Computed values

| crystal | space group | system | theory | remark | result |
|---|---|---|---|---|---|
| Li2 O7 Sr1 Ta2 | No. 139 | +2.4% biaxial strain in (001), no Poisson relaxation | DFT-PBE | - | wavenumber of the lowest-lying optical phonon at the Brillouin zone centre (negative if imaginary) -104.9 1/cm |
| Nb2AlC MAX phase | - | - | DFT-PBEsol | - | cell volume per atom 14 Å^3/atom |
| Al2 B3 Ga1 P6 | No. 156 | - | DFT-PBEsol | doubtful: the gap is so narrow that the bands may be inverted | CBM effective mass 0.40 m₀ |
| Al2ZrO5 | Cmcm | +1% biaxial strain in the (001) plane | DFT (r2SCAN) | - | cell volume per atom 11 Å^3/atom |
| C5 Ge1 Si4 | No. 8 | under uniaxial strain of -1.5% in the [010] direction | DFT-PBE | - | lattice parameter a 10.38 Å; unit-cell edge length b 3.082 Å; c-axis lattice parameter 7.673 Å; density 3.799 g/cm3; mean NN distance 1.895 Å; distance from silicon to the closest atom in its first coordination shell 1.884 Å |
| Ba1 O6 Sr1 Zr2 | No. 25 | under uniaxial strain of -2.4% in the [001] direction | MACE-MPA-0 (machine-learned potential) | - | cell volume per atom 15 Å^3/atom |
| In1 N3 Sc1 Y1 | No. 107 | -2% biaxial strain parallel to (100) | DFT (r2SCAN) | - | c-axis lattice parameter 13.77 Å; density 6.380 g/cm3; mean NN distance 2.235 Å; distance from nitrogen to the closest atom in its first coordination shell 2.195 Å; longest N bond length in the first coordination shell 2.432 Å; out-of-plane strain ε⊥ for the (100) orientation 1.183 % |
| Mo1 Te4 W1 | No. 187 | - | HSE06@PBE | - | calculated band-gap energy 1.1 eV |